crystal, symmetry, system, theory, remark, result, measured
L12 Ni3Ge, "Pm-3m, cubic", "Nb-for-Ge substitution, on 1 of 8 sublattice sites", PET-OMat-S (machine-learned potential), -, substitutional energy 0.20 eV, -
In2AlPAs2, "P1, triclinic", "Si-for-Al substitution (next to 4 As), on 1 of 4 sublattice sites", hybrid DFT (HSE06), doubtful, calculated largest gap near EF 0.805 eV; total spin magnetic moment of the cell 0.000 μB; maximum spin magnetic moment on a single atom 0.000 μB, -
Sr2SiO4, "P21/m, monoclinic", -, r2SCAN+D3(BJ), doubtful: it includes the strain energy of another functional's geometry, E_form -3.31 eV per atom, Sr2SiO4 (phase not stated): formation enthalpy -2304.5 kJ/mol (298 K)
InGaPAs, "P2221, orthorhombic", -, DFT-PBEsol, -, bulk elastic modulus 68 GPa, -
Sr3MgCd3La, "I4/mmm, tetragonal", -, PET-MAD-S 1.6 (machine-learned potential), -, GH 18.01 GPa; VRH-averaged elastic modulus E 44.85 GPa; maximum phonon frequency at Γ (simulation cell) 182.8 cm^-1; ΔE_mix vs. P4/mmm Sr3Mg4La and P4/mmm Sr3Cd4La -1.526 meV per atom; isotropic Poisson ratio (VRH) 0.245; vL (polycrystal) 3.308 km s⁻¹, -
Cd2Zn3S4Se, I-4m2, -, DFT-PBEsol, doubtful, static dielectric constant ε0 9.8, -
(10-10)-oriented YbZnSn surface, "P63mc, hexagonal", thickness t = 15.9 Å, DFT-PBEsol, -, surface energy per unit area 1.30 J/m2, -
TbIr2Ge2, -, "(100) thin film, ~8 Å thick, outermost Ir replaced by Rh", DFT-PBEsol, -, average DOS within approximately ±0.2 eV of the Fermi level 1.767 states/eV per atom; spin polarisation in the vicinity of the Fermi level -74.59 %; maximum spin magnetic moment on a single atom 5.841 μB, -
cubic BaFeO3, Pm-3m, -, DFT (r2SCAN), doubtful, spin polarisation in the vicinity of the Fermi level 35.07 %, -
LaCrP2O8, "P-3, trigonal", "Ge-for-P substitution, on 1 of 6 sublattice sites", r2SCAN+rVV10, -, total spin magnetic moment of the cell 8 μB; maximum spin magnetic moment on a single atom 2.340 μB, -
In2Sb2SeTe5, "Cm, monoclinic", "neutral Te antisite on the In site (6-fold site), 30 atoms per supercell", HSE06+D3(BJ), -, average DOS within approximately ±0.4 eV of the Fermi level 0.221 states/eV per atom, -
(110)-oriented MgLaNiAl surface, "Cmc21, orthorhombic", thickness t = 11.9 Å, hybrid DFT (HSE06), -, average DOS within approximately ±0.2 eV of the Fermi level 0.445 states/eV per atom, -